Computed values

With RPBE//rev-vdW-DF2, we obtain for the reaction Ru(CH2CHCHCH2)(PhEt)* → Ru(CH2CHCHCH)(PhEt)* + H* on Ru(0001) precovered with 7.5 CO per nm² (1.59 nm² cell, PhEt: ethylbenzene) (remark: the clean surface was searched harder than the layer) an energy of the transition state less that on the clean surface, both relative to the gas of 3.59 eV.

With r2SCAN+rVV10, we obtain for the reaction OH* + MeSO3H → O3SMe* + H2O (surface group's replacement) on hydroxylated anatase TiO2(001), with 4.7 terminal OH per nm² (1.28 nm² cell) (remark: the saddle covers only a later part of the step) a H-O distance at the transition state (a bond that the reaction forms) of 0.99 Å, a Ti-O distance at the transition state (a bond that the reaction forms) of 2.78 Å, a O-H distance at the transition state (a bond that the reaction breaks) of 1.69 Å, a Ti-O distance at the transition state (a bond that the reaction breaks) of 2.11 Å and a lower bound on the transition state's imaginary frequency of 48 cm-1.

Calculations on Co on Al's site in wurtzite AlN (space group P63mc) (charge -2, spin 1, about C1 symmetry, nucleus: Al with 4 N at 1.81 to 1.94 Å, 3.01 Å from the atom with the most spin) with PBEsol on HSE06 geometries yield a quadrupole coupling eQVzz/h of ²⁷Al of -7.71 MHz and a net spin on the atom (in its Voronoi cell) of -0.004 electrons.

Calculations on an In atom (neighbours O at 2.04, 2.07, 2.09, 2.11 and 2.34 Å; nearest metal Zn at 3.04 Å; 3.65 Å from the defect) at an O vacancy holding one H (charge 0; as H on metal; the missing O was bonded to 1 In and 2 Ga; nearest metals Ga at 1.8 Å, Ga at 2.2 Å, In at 2.4 Å, In at 3.2 Å and In at 3.7 Å) in InGaZnO4 (amorphous, quench rate = 3 K/ps) with HSE06 on r2SCAN geometries (remark: not checked against measurements; a learned potential made the glass; it may ionize in a larger cell; this method's Ga and In couplings were 30 to 70% too small in two measured radicals; the isotropic part lacks core polarization; this form is never the stable one in HSE06) yield an isotropic ¹¹⁵In hyperfine coupling of 189 MHz, a principal ¹¹⁵In hyperfine value (smallest in size) of 186 MHz, a principal ¹¹⁵In hyperfine value (middle in size) of 188 MHz and a principal ¹¹⁵In hyperfine value (largest in size) of 193 MHz.

With DFT (r2SCAN), we obtain for diamond (Fd-3m) with 0.781% of the C atoms replaced by As (1.4×10²¹ cm⁻³) (periodically doped with neutral impurities, r2SCAN cell parameters from before doping, excluding SOC) (remark: not checked against measurements) a calculated band gap of the undoped host of 4.330 eV.

With HISS, we obtain for V(Al) in theta-aluminum oxide (Al site, CN = 4 (O), d_avg = 1.77 Å, M = 2 μB (q = +1), 3 μB (q = 0)) (remark: the spin is unsure; such values missed their lab check) a relaxation energy (charge +1, from the geometry of charge 0) of 1.96 eV.

With ωB97M-V/SMD//B3LYP-D4, we obtain for the third transition state in the aqueous cleavage of the Si-Si bond of Si(SiH3)2F-SiH3 (a cluster model of silicon) by F⁻ with NH4⁺ (3 further explicit waters, etchant at 1 mol/L, its parts already together, associative path; at this point: Si-O forms and H transfer) an intrinsic atomic orbital charge on the central Si of 1.15 e, an intrinsic atomic orbital charge on the leaving Si of -0.13 e and a Si-O Wiberg bond order (forming bond) of 0.29.

With harmonic transition-state theory on RPBE//rev-vdW-DF2, we obtain for the reaction Ta(NH3)Cp(CO)2* → Ta(NH2)Cp(CO)2* + H* on N-terminated ε-TaN(10-11) a log10 of the backward rate constant in s⁻¹ (300 °C, per site at unit coverages) of -4.7.

Calculations on the (Si(Hf)–Ti(Hf)) defect complex in baddeleyite-type hafnia (charge 0, atom: Si with 4 O at 1.65 to 1.72 Å, part of the defect) with DFT (r2SCAN) yield a Bader charge of Si (ground state) of 3.16 e.

With DFT (LDA), we obtain for a parallel bilayer of MoSi2N4 sliding from AbBcBbA BcCaCcB to AbBcBbA CaAbAaC stacking (at +4% biaxial strain, sites lettered from the bottom, anions in capitals) (remark: the same calculation in r2SCAN+rVV10 missed its lab check) a width of a shear domain wall (Frenkel-Kontorova model) of 6.35 nm.

Calculations on an ordered monolayer of the thiol C12H23F3S (R-SH → RS* + ½ H2, R = 12,12,12-trifluorododecyl) on pristine Ag(111) (3.47 × 10¹⁴ molecules/cm², 1 per cell) with rev-vdW-DF2 (remark: not checked against measurements; without the metal adatoms that real thiolates bind) yield a reaction energy per molecule (from the uncoated surface and the gas, negative if favourable) of -1.72 eV and a reaction energy per area (from the uncoated surface and the gas, negative if favourable) of -6.0 eV/nm².

Calculations on a C atom (bonded to 2 H, O and C; C-O 1.41 Å, C-C 1.51 Å; one of 2 alike) of intact adsorbed Si(OEt)4 on clean β-Si3N4(0001) surface (θ = 0.67 nm⁻²) with r2SCAN ΔSCF on r2SCAN+rVV10 geometries (remark: not checked against measurements; the surface is metastable, as it has a lower form; partly dissociated, with a bond stretched by over 18%) yield a core-level C 1s binding-energy shift (relative to C bonded to 2 H, O and C in gaseous Si(OEt)4) of 0.50 eV, an initial-state part of the C 1s shift (relative to C bonded to 2 H, O and C in gaseous Si(OEt)4) of 1.69 eV and a final-state (screening) part of the C 1s shift (relative to C bonded to 2 H, O and C in gaseous Si(OEt)4) of -1.19 eV.

Calculations on vacancy-mediated molybdenum diffusion in hafnium diboride (HfB2) (space group P6/mmm) (substituting for Hf, as a complex with a vacant Hf site) with RPBE on r2SCAN geometries yield a magnetic moment of Mo (at the transition state) of 0.88 μB.

With DFT-PBEsol, we obtain for polar orthorhombic Hf0.75Zr0.25O2 (space group 29) with cation-site Gd at 12.5% and compensating O vacancies on 3.12% of the O sublattice (no applied stress, one quasirandom Hf21Zr7Gd4O62 supercell, single-domain homogeneous reversal, Pbcm-mediated, O crossing from one side of the cation planes to the other) (remark: the same calculation in r2SCAN+rVV10 missed its lab check; real films switch at far lower fields) an intrinsic coercive field from the path's steepest slope (forward) of 21.8 MV/cm and an intrinsic coercive field from the path's steepest slope (backward) of 29.2 MV/cm.

With HISS, we obtain for an O vacancy in amorphous In-Ti oxide (In:Ti = 5:1) (mean over sites) (remark: a learned potential made the glass; not checked against measurements; single trapped electrons weren't searched, and may be lower in hybrids; leaves out sites that trap nothing, so probably too deep for the whole film; some of its traps are shallow in r2SCAN, and may ionise in a larger cell) a transition level below conduction band (+2/0) of -0.15 eV, a transition level below conduction band (+2/0, after any downhill hop at each charge) of -0.24 eV and a transition level below conduction band (+2/0, with both charges kept at one site) of 0.33 eV.

Calculations on the bimolecular gas-phase insertion step SiCl2 + W(CH3)6 → W(SiCl2CH3)(CH3)5 with transition-state theory with Eckart tunneling on ωB97M-V//ωB97X-D3(BJ) (ωB97X-V for some structures) (remark: this method missed its lab check on rates; overstated, as the saddle lies below the reactants; may be far slower at low pressure) yield a log10 of the reaction probability per collision (100 °C, high-pressure limit) of -5.1, a log10 of the reaction probability per collision (200 °C, high-pressure limit) of -5.3, a log10 of the reaction probability per collision (300 °C, high-pressure limit) of -5.4 and a log10 of the reaction probability per collision (400 °C, high-pressure limit) of -5.5.

Calculations on a Ga atom (bonded to 5 O; 3.95 Å from the defect) at an O vacancy (charge +2; the missing O was bonded to 1 In, 1 Ga and 1 Zn; nearest metals Zn at 2.3 Å, In at 2.4 Å, Ga at 2.6 Å, In at 3.0 Å and In at 3.2 Å) in a-InGaZnO (In:Ga:Zn = 2:3:1) with HSE06 on r2SCAN geometries (remark: such values missed their lab check; a learned potential made the glass; includes a lasting rearrangement of the glass) yield a quadrupole coupling C_Q of ⁷¹Ga of -27.0 MHz.

Calculations on Pt(CH2)(CH3)(CO)2(ads) → Pt(CH3)(CO)2(ads) + CH2(ads) on Pt(111) with rev-vdW-DF2 (remark: this method puts whole depositions too far uphill; a bond is so stretched that an adsorbate may be little more than its pieces; a ligand is bound by another atom than usual) yield a reaction energy (each species adsorbed separately) of 0.14 eV.

With RPBE, we obtain for diffusion of Cl along the Rh(111)–β-Si3N4(0001) coincidence boundary (25:3 coincidence cell, rotation angle 30°, Si3N4 strained by 2% and 2%) (remark: the same calculation in r2SCAN missed its lab check; an idealized interface) an energy of the substitutional Cl above the most stable state of Cl there of 0.20 eV, an energy of the pair of substitutional Cl and a vacancy on Rh sites above the most stable state of Cl there of 0.00 eV and an energy of the Cl interstitial or interstitialcy above the most stable state of Cl there of 0.86 eV.

Calculations on HF-promoted Si–N hydrolysis of the silicon nitride model cluster Si(OH)3-NH2 in water (3 additional explicit water molecules, 1 M etchant, associative pathway, not the lowest path found) with LC-ωPBE-D3(BJ)/SMD//B3LYP-D4 (remark: this method missed its lab check; ωB97M-V's Si-N barriers are far below those from measured etch rates) yield a Gibbs energy barrier at 25 °C (largest rise from the reactants or any minimum reached first) of 18.3 kJ/mol.

With LC-ωPBE-D3(BJ)/SMD//B3LYP-D4, we obtain for the aqueous cleavage of the Ge-H bond of GeH(SiH3)2-H (a cluster model of SiGe) by HF2⁻ with NH4⁺ (3 further explicit waters, etchant at 1 mol/L, its parts already together, direct path with no adduct) (remark: this method missed its lab check) a Gibbs energy of the reactant complex relative to the separated reactants (25 °C) of 24.6 kJ/mol, a Gibbs energy of the transition state relative to the separated reactants (Ge-F forms, Ge-H breaks and H transfer, 25 °C) of 138.7 kJ/mol and a Gibbs energy of the product complex relative to the separated reactants (25 °C) of 27.1 kJ/mol.

Calculations on W5Si3 (space group I4/mcm) (W5Si3-type structure, in shear on (110) along [001], other stresses relaxed) with DFT-PBEsol (remark: the same calculation in r2SCAN missed its lab check) yield an ideal shear strength (first peak of the true stress) of 15.8 GPa.

With r2SCAN ΔSCF on r2SCAN+rVV10 geometries, we obtain for an O atom (bonded to H and C, and to In of the surface; donating an H bond to O) of intact adsorbed HCOOH on hydroxylated bixbyite In2O3(111), with 3.4 bridging OH per nm² (coverage 0.56 per nm²) (remark: not checked against measurements; at best metastable, as a reacted form is lower) a core-level O 1s binding-energy shift (relative to O bonded to H and C in gaseous HCOOH) of -4.28 eV, an initial-state part of the O 1s shift (relative to O bonded to H and C in gaseous HCOOH) of -1.95 eV and a final-state (screening) part of the O 1s shift (relative to O bonded to H and C in gaseous HCOOH) of -2.33 eV.

With rev-vdW-DF2, we obtain for the reaction Ta(CH3)3Cl2* → Ta(CH2)(CH3)2Cl2* + H* on Si-terminated TaSi2(10-12) precovered with 11.8 Si per nm² (1.53 nm² cell) (remark: this method missed its lab check on clean surfaces' barriers; the surface itself rearranges; only an estimate, as no saddle converged) an activation barrier from the adsorbed reactant of 1.35 eV, an energy of the transition state relative to the gas-phase reactant of 0.61 eV and an energy of the transition state less that on the clean surface, both relative to the gas of 1.33 eV.